DFT results

| compound | symmetry | case | method | remark | result |
|---|---|---|---|---|---|
| ordered Cd₀.₂₅Zn₀.₇₅Te | No. 160 | +1.5% uniaxial strain along [11-20] | r2SCAN | - | ΔE vs. the undeformed cell 1.185 meV per atom; axial stress under uniaxial loading (tensile positive) 0.834 GPa |
| AlIrZr | No. 194 | - | r2SCAN | - | ρ0 × λ (∥ c) 10.13 10⁻¹⁶ Ω m² |
| Cu₃RbOSe | No. 156 | - | HSE06 | - | calculated band gap 2.42 eV |
| Sn3Ge4C | P3m1 | - | r2SCAN | without LO-TO splitting | ω_max(Γ) 571 cm-1 |
| AlBP₂ | No. 156 | at 3 GPa | PBEsol | - | lowest optical phonon frequency at Γ (imaginary shown as negative) 112.7 cm-1; average κL at room temperature 62.30 W/(m·K); in-plane (⊥ c) lattice thermal conductivity at room temperature 67.27 W/(m·K); κL,c(300 K) 52.37 W/(m·K); isotopically pure lattice thermal conductivity κ_pure at room temperature, averaged over x, y and z 63.25 W/(m·K) |
| BiTeF | No. 186 | -1% biaxial strain in the (0001) plane | PET-MAD-S 1.6 (machine-learned potential) | - | ΔE vs. the undeformed cell 1.597 meV per atom; average in-plane stress (tensile positive) -0.920 GPa |
| NiInSb | No. 216 | - | LAK | - | average DOS within approximately ±0.4 eV of the Fermi level 0.355 states/eV per atom |
| InAlSi₂S₆ | No. 8 | +2.4% uniaxial strain along [100] | r²SCAN+D3(BJ) | - | lowest optical phonon frequency at Γ (imaginary shown as negative) 68.65 cm-1 |
| MgBaSeS | No. 25 | - | LDA | - | energy of mixing ΔE_mix (reference states: BaMgS₂ and BaMgSe₂, both in space group Pmmn) 15.47 meV per atom |
| In2SbBi | I-42d | - | r2SCAN | - | lowest optical phonon frequency at Γ (imaginary shown as negative) 30.18 cm-1 |
| Ti₆BP₂ | No. 189 | - | PBEsol | - | E_f -1.02 eV atom⁻¹ |
| AlZn₄La₆Si | No. 139 | - | r²SCAN+SOC | - | E_f -0.37 eV atom⁻¹ |
| Al₂InP₂As | No. 156 | - | r2SCAN | - | calculated minimum direct band gap 2.196 eV |
| In4AlN5 | I-4m2 | - | PET-OMat-S (machine-learned potential) | - | C44 86.79 GPa; Hill-averaged Poisson ratio 0.293; Vickers hardness predicted by an empirical model 9.428 GPa; aggregate compressional wave velocity VP 5.856 km s⁻¹; shear sound speed (polycrystalline) 3.167 km s⁻¹; elastic-constant Debye temperature TD 428.2 K |
| Sn₂Pd | No. 140 | - | WC | - | average DOS within approximately ±0.2 eV of the Fermi level 0.420 states/eV per atom |
| KNaS | No. 129 | - | r²SCAN+D3(BJ) | doubtful: it includes the strain energy of another functional's geometry | E_f -1.13 eV atom⁻¹ |
| double perovskite NbLa₂LiO₆ | - | - | PBEsol | - | static dielectric constant ε0 33.7 |
| Zn3Cu | P63/mmc | - | r2SCAN | - | ρ(300 K) 3.9 μΩ cm |
| ordered AlP₀.₅As₀.₅ | No. 122 | - | PET-OMat-S+D3(BJ) (machine-learned potential) | - | bulk elastic modulus 81 GPa |
| AlB₂Sb₃ | No. 156 | - | HSE06 | - | volume per atom 21.4 Å³ per atom |
| ordered Mg₀.₅Zn₁.₅Pd | No. 191 | - | HSE06 | - | lowest optical phonon frequency at Γ (imaginary shown as negative) 26.67 cm-1 |
| ordered Mg₀.₅Zn₀.₅Se | No. 115 | at 2 GPa | PBEsol+D3(BJ) | - | volume per atom 22.8 Å³ per atom |
| Hg₂Cd₄STe₅ | No. 156 | -2% biaxial strain in the (0001) plane | PBEsol | - | volume per atom 31.9 Å³ per atom |
| Al₃Ti₆C₂N | No. 8 | - | r2SCAN | - | average DOS within approximately ±0.4 eV of the Fermi level 0.425 states/eV per atom; maximum zone-centre vibrational frequency of the computational cell 686.7 cm-1; energy of mixing ΔE_mix (reference states: Ti₂AlN and Ti₂AlC, both in space group R3m) -9.526 meV per atom |
| AgCdTi₄ | No. 123 | - | AM05 | - | volume per atom 17.1 Å³ per atom |
| Ga₇Zn | No. 225 | - | HSE06 | - | lowest optical phonon frequency at Γ (imaginary shown as negative) 30.32 cm-1 |
| ZrNa₂Se₃ | No. 12 | - | PBEsol | - | relative permittivity εr (electronic contribution, averaged over directions) 7.729; zero-frequency electronic refractive index (directional average) 2.780 |
| KNaBa2Br6 | R3 | - | LDA | - | volume per atom 35.3 Å³ per atom |
| Au₂KRbSeS | No. 38 | - | PET-MAD-S 1.6 (machine-learned potential) | - | GH 7.09 GPa; polycrystalline Young's modulus (Hill) 18.54 GPa; Hill-averaged Poisson ratio 0.308; aggregate compressional wave velocity VP 2.118 km s⁻¹; shear sound speed (polycrystalline) 1.116 km s⁻¹; elastic-constant Debye temperature TD 118.8 K |
| AuIn₂LuO₆ | No. 2 | - | PBEsol | doubtful | hole effective mass mh* harmonically averaged over directions 1.219 m_0 |
| MgZn2WAs4 | I-42m | - | HSE06 | doubtful: it includes the strain energy of another functional's geometry | E_f -0.05 eV atom⁻¹ |
| HgBaNaAs | No. 216 | - | HSE06 | - | E_f -0.71 eV atom⁻¹ |